Calculated properties

formula	space group	case	method	remark	result	experimental value
BaCoRuAs2	#119	(001) surface plane, NM calculation	r2SCAN+rVV10	-	workfunction 1.91 eV	-
AcGaSi	#51	-	r2SCAN	-	mean atomic volume 24.5 Å3/atom	-
Li2Sr3P2	#166	(0001) surface plane	RPBE	-	non-dissociative N2 adsorption energy with the RPBE functional -0.26 eV	-
K2PtS2	#71	-	r2SCAN+rVV10	-	total magnetic moment per atom 0.00 μB/atom	-
CaSb2	#11	-	PBE	-	mean atomic volume 28.8 Å3/atom	-
Li4La3Ge4	#71	-	PBE	-	ρ 5.14 g/cm³; energy relative to competing phases -7 meV atom⁻¹; cohesive energy per atom 3.78 eV/atom; D(EF) 0.30 per eV per atom	-
K2BaSnTe4	#121	face: (0 0 1)	r2SCAN+rVV10	-	average surface energy of the equilibrium crystal shape 0.39 J/m2; largest {hkl} Wulff area fraction 33 %; flatness of the minimum-surface-energy crystal shape 1; Wulff shape elongation 1.36; equilibrium morphology sphericity 0.94; formation energy of a 5 nm nanoparticle -1.042 eV/atom	-
Li3OI	#63	-	r2SCAN	-	high-frequency dielectric constant ε∞ (r2SCAN) 3.50	-
AgAuTe2	#123	-	r2SCAN+rVV10	-	ρ 9.74 g/cm³; energy relative to competing phases 54 meV atom⁻¹; cohesive energy per atom 3.02 eV/atom; D(EF) 0.47 per eV per atom	-
LaFeGe3	#107	-	PBE	-	computed VBM–CBM gap 0.00 eV	-
HfO2: monoclinic HfO2 with 1 O and 1 H added, in charge state +1, structure 89bf3c	-	-	r2SCAN	-	energy referenced to the starting point -0.44 eV	-
Rb3PS4	#62	-	r2SCAN+rVV10	-	formation energy from the elements -1.21 eV/atom	-
NiCu2Be3	P-3m1	-	r2SCAN	-	formation energy from the elements -0.21 eV/atom	-
LiMo6S8	P1	(101) surface	r2SCAN	perhaps lowered by a distortion	specific surface energy 0.54 J/m2	-
RbTaO3	Pm-3m	-	r2SCAN	-	ρ 7.96 g/cm³; energy relative to competing phases 24 meV atom⁻¹; cohesive energy per atom 6.28 eV/atom	-
Na2SrO2	#164	(0001) surface plane	r2SCAN	-	specific surface energy 0.35 J/m2	-
Bi5NbO8(AsO4)2	#3	-	r2SCAN+rVV10	-	total magnetic moment per atom 0.00 μB/atom	-
UZrSi	#129	(111) surface plane	r2SCAN	-	specific surface energy 1.64 J/m2	-
Y3CuAg2In3	#189	(11-21) surface plane	PET-MAD	-	machine learning force field (MLFF) energy of nondissociative N2 adsorption at MLFF-relaxed geometries -0.85 eV	-
Lu2MgO4	#227	-	r2SCAN	-	formation energy from the elements -3.47 eV/atom	-
ZnTe, doped with 10^17.65 cm⁻³ P, grown at 450 °C with anion share 0.31	-	-	HSE (33% exact exchange) defect and phase energies in mass action	-	dopant supersaturation -0.0678 eV	-
CsPt2AuS4	#65	-	r2SCAN+rVV10	-	formation energy from the elements -0.52 eV/atom	-
NV⁻ defect with Sn(side) and Sn(back) in 3C-SiC (2% ¹³C, 2.5% ²⁹Si) strained by (+2, +1, 0)%	-	-	VASP (HSE06) and PyCCE	-	isotropic ¹³C HFCC at C1 112 MHz; nuclear memories per centre 0.401; T2* (Ramsey) 2.29 µs	-
RbBaH3	#129	-	r2SCAN	-	ρ 3.46 g/cm³; energy relative to competing phases 37 meV atom⁻¹; cohesive energy per atom 2.41 eV/atom	-
Lu5Ir3	#193	(10-12) surface plane	r2SCAN	-	workfunction 3.35 eV	-
diamond (C), doped with 10^18.75 cm⁻³ B, grown at 900 °C with 10^−3 bar of hydrogen, annealed at 575 °C	-	-	VASP (PBEsol with hybrid band edges)	hydrogen from H2 or its compound with the anion, whichever gives it the lower chemical potential; in holes, at the solubility limit	log₁₀ of the upper limit on doping in cm⁻³ 15.22	-
RbCoO2	R-3m	-	r2SCAN+rVV10	-	ρ 6.20 g/cm³; energy relative to competing phases 144 meV atom⁻¹; cohesive energy per atom 4.22 eV/atom	RbCoO2 (orthorhombic, Pbca): density 4.46 g/cm³ (powder, directly measured, not X-ray density)
Li2Ce4N4S3	#160	-	r2SCAN+rVV10	-	bulk modulus B 89 GPa; modulus of rigidity (G) 48 GPa; tensile modulus 122 GPa	-
In2TiO5	#12	-	r2SCAN	-	ρ 6.20 g/cm³; energy relative to competing phases 17 meV atom⁻¹; cohesive energy per atom 5.35 eV/atom	In2TiO5 (Pnma): density 6.25 g/cm³ (measured density)
Li2Al3AsO8	#166	-	r2SCAN	-	computed min. direct gap 3.82 eV	-
Br|Si5|CCH at +2.1% strain with 16×10¹² holes per cm²	-	-	our DFT code (LDA, charged gate)	-	Stark shift of the band gap -26 meV; gate bias -2.11 V; capacitance-equivalent oxide thickness 1.39 nm	-
double perovskite Ca2AlNbO6	-	neutral missing oxygen atom (V_O)	r2SCAN	-	net magnetic moment of the vacancy supercell relative to the pristine supercell 0.00 μ_B	-